DFT results

According to r2SCAN, interstitial Rh in zinc-blende GaAs in F-43m (in its lowest form at each charge) has a principal value of the isotropic elastic dipole tensor, P, for q = +1 and EF = E_VBM (positive = expansive) of 4.8 eV.
According to DD-r2SCAN, Pt on In's site in zinc-blende InP in F-43m (in its lowest form at each charge) (remark: the spin is unsure) has a triply degenerate eigenvalue of the elastic dipole tensor (q = 0, > 0 for dilatation of the crystal) of -5.9 eV.